Simulation summary

According to r2SCAN+rVV10, against HSE06's band edges, a vacant Te site in InGa2Te3 (space group C2/m, No. 12) has an acceptor ionization energy of 1.05 eV and a depth of the defect's deepest level from the nearer band edge of 0.57 eV.
According to r2SCAN+rVV10, against HSE06's band edges, S-site P in Mg2Cd3TeS4 (space group I-4m2, No. 119) has an acceptor ionization energy of 0.44 eV and a depth of the defect's deepest level from the nearer band edge of 0.44 eV.